First-principles data

diffusion of the Si vacancy along the coincidence interface of B20 CoSi(001) with TiN(001) (4:9 lattice match, 0° rotation, strains of -2.4% and -2.4% in TiN) was studied in DFT (PBEsol) (remark: the same calculation in r2SCAN missed its lab check; an idealized interface; not relaxed in its magnetic state; the interface was relaxed in a higher electronic state), where its point-defect segregation energy from bulk CoSi (negative if exothermic) equals -1.44 eV. diffusion of the Si self-interstitial along the coincidence interface of B20 CoSi(001) with two sheets of graphene (4:15 interface supercell, layers twisted by 15°, graphene lattice strained 0.8% and -3%) was studied in r²SCAN+rVV10 (remark: the same calculation in r2SCAN missed its lab check; an idealized interface; the defect's lowest form includes an antisite, and might come apart; the host has moments that may be an artifact; not relaxed in its magnetic state; the interface was relaxed in a higher electronic state), where its point-defect segregation energy from bulk CoSi (negative if exothermic) equals -4.94 eV.